Ag₄Ge₂S₄TeSe (space group Cm) / v2-sregTM / theoretical energy band gap: 0.74 eV
VSi (space group P2₁3), in the CrSi lattice / MS1 / theoretical energy band gap: 0.00 eV